First-principles data

- Na4MgSi2Se6 in C2: DFT (r2SCAN) lattice constant a 7.652 Å, lattice constant b 11.86 Å, lattice constant c 7.052 Å
- GaZn2Ti3 in C2/m, #12, substitutional Cd impurity at the Ga site, site fraction 1/6: DFT (r2SCAN) lattice constant a 4.006 Å, lattice constant b 12.02 Å, lattice constant c 3.843 Å, mean distance from the doped site to its 12 nearest neighbours 2.841 Å, change in volume per atom 1.068 %
- SnMgGe2O6 in C2/c, #15: hybrid DFT (HSE06) lattice constant a 10.84 Å, lattice constant b 10.09 Å, lattice constant c 5.656 Å, density 4.373 g/cm³, mean distance to the nearest neighbour 1.794 Å, β of the conventional cell 109.3 °
- MnB in Cmcm, #63, substitutional Sc impurity at the Mn site, site fraction 1/12: DFT (r2SCAN) lattice constant a 3.015 Å, lattice constant b 7.770 Å, lattice constant c 2.957 Å, mean distance from the doped site to its 7 nearest neighbours 2.327 Å, change in volume per atom 3.813 %
- Al2PdIr2FeTi2 in P-4m2, #115: DFT (r2SCAN) lattice constant a 4.213 Å, lattice constant c 6.300 Å
- Pd6ScLa in P4/mmm, #123: DFT (r2SCAN) lattice constant a 4.099 Å, lattice constant c 8.146 Å
- ZrMn2B2 in I4/mmm: DFT (r2SCAN) lattice constant a 3.445 Å, lattice constant c 9.232 Å
- Nb2IrRh in P4/mmm, Ta substituting for Nb, 1 in 16: DFT (r2SCAN) lattice constant a 4.041 Å, lattice constant c 3.854 Å, mean distance from the doped site to its 12 nearest neighbours 2.818 Å, change in volume per atom -0.001 %
- SnAuSb in P3m1, #156: DFT (r2SCAN) lattice constant a 4.132 Å, lattice constant c 5.074 Å
- Y2SbTe in P4/mmm, #123: DFT (r2SCAN) lattice constant a 4.373 Å, lattice constant c 6.181 Å
- Na3Cs3As2 in R-3m, #166: DFT (r2SCAN) lattice constant a 6.729 Å, lattice constant c 24.97 Å
- Mg6S5Se in C2/m, P substituting for S (site 2 of 3), 1 in 20: hybrid DFT (HSE06) lattice constant a 6.393 Å, lattice constant b 11.15 Å, lattice constant c 6.460 Å, mean distance from the doped site to its 6 nearest neighbours 2.651 Å, change in volume per atom 0.464 %
- HfAt4 in P-1, #2, substitutional Zr impurity at the Hf site, site fraction 1/6: r2SCAN+D3(BJ) lattice constant a 7.297 Å, lattice constant b 8.221 Å, lattice constant c 8.223 Å, mean distance from the doped site to its 6 nearest neighbours 2.978 Å, change in volume per atom 0.035 %
- MgCa2Se3 in Immm, #71, substitutional P impurity at the Se site (site 2 of 2), site fraction 1/15: DFT (r2SCAN) lattice constant a 4.082 Å, lattice constant b 5.839 Å, lattice constant c 12.19 Å, mean distance from the doped site to its 6 nearest neighbours 2.833 Å, change in volume per atom -0.328 %
- SrCaSn in P-62m: DFT (r2SCAN) lattice constant a 8.485 Å, lattice constant c 5.080 Å, density 3.876 g/cm³, mean distance to the nearest neighbour 3.350 Å, mean distance from Sn to its 9 nearest neighbours 3.449 Å
- Pb3Pd2NiLu3 in P-6, #174: DFT (r2SCAN) (remark: doubtful: the k-mesh, or the interpolation on it, may be too coarse) lattice constant a 7.548 Å, lattice constant c 3.869 Å
- Ni12PtSb3 in P4/mmm, #123: DFT (r2SCAN) lattice constant a 3.671 Å, lattice constant c 14.66 Å
- AgCaSeCl in R-3m, #166: r2SCAN+D3(BJ) lattice constant a 4.262 Å, lattice constant c 36.87 Å
- Co2La in Fd-3m, #227, substitutional Al impurity at the Co site, site fraction 1/16: DFT-PBEsol lattice constant a 7.192 Å, mean distance from the doped site to its 6 nearest neighbours 2.527 Å, change in volume per atom 1.925 %
- Zn3Ta in P4/mmm, #123, substitutional Al impurity at the Zn site (next to 4 Ta and 8 Zn), site fraction 1/24: DFT (r2SCAN) lattice constant a 2.874 Å, lattice constant c 7.178 Å, mean distance from the doped site to its 12 nearest neighbours 2.781 Å, change in volume per atom 0.428 %
- Hf2CuLaN4 in Cmcm, #63, substitutional P impurity at the N site (next to 4 Hf), site fraction 1/16: DFT (r2SCAN) lattice constant a 3.366 Å, lattice constant b 11.10 Å, lattice constant c 11.23 Å, mean distance from the doped site to its 4 nearest neighbours 2.488 Å, change in volume per atom 3.455 %
- Cr2Ta in Fd-3m, #227, substitutional Ru impurity at the Cr site, site fraction 1/16: DFT (r2SCAN) lattice constant a 6.911 Å, mean distance from the doped site to its 6 nearest neighbours 2.500 Å, change in volume per atom 0.750 %
- KLaIn2Cl6 in R3: DFT-PBEsol lattice constant a 7.784 Å, lattice constant c 19.34 Å
- Ga4As3Sb in I-42m: DFT (r2SCAN) lattice constant a 5.787 Å, lattice constant c 11.55 Å